Calculated properties

| Formula | Space group | System | Method | Result |
|---|---|---|---|---|
| Bi4As2S3 | P-3m1 | - | r²SCAN+D3(BJ) | E_f -0.25 eV/atom |
| As4S3Te3 | - | sheet | LDA | computed band-gap energy 0.86 eV |